Simulation summary

Eu2NdCd11 [Immm] by PBE+U → cell volume per atom 26 Å3/atom
Hf2NbN3 (hafnium niobium nitride) [P-3m1] by PBEsol → cell volume per atom 11 Å3/atom
TiIrO4 (titanium iridium oxide) [Cmmm], uniaxial [001] strain of +0.5% by MACE-MPA-0 (machine-learned potential) → cell volume per atom 11 Å3/atom
InGaS2 (indium gallium sulfide) [P-6m2] by PET-OMat-S+D3(BJ) (machine-learned potential) → cell volume per atom 24 Å3/atom
HfW2Mo3N6 (hafnium tungsten molybdenum nitride) [P-3m1], (11-20) in-plane biaxial strain of +2.25% by PBEsol → cell volume per atom 10 Å3/atom
MgSc2V2Cd [Cmmm], +2.4% biaxial strain in the (001) plane by PBEsol → cell volume per atom 19 Å3/atom
Cr2AlB2 [Cmmm] by PET-OMat-S (machine-learned potential) → cell volume per atom 9 Å3/atom
Ba2SrZr3O9 [P4/mmm] by PBEsol → cell volume per atom 14 Å3/atom
CsTlBr3 (cesium thallium bromide) [Fm-3m] by SevenNet-l3i5 (machine-learned potential) → cell volume per atom 42 Å3/atom
YPdGaO4 [I4mm] by MACE-MPA-0 (machine-learned potential) → cell volume per atom 13 Å3/atom
Ba2PbSnCl8 (barium lead tin chloride) [P4mm] by PBE+D3(BJ) → cell volume per atom 28 Å3/atom
Ge3SnTi2O9 [P4/mmm] by PBE → cell volume per atom 12 Å3/atom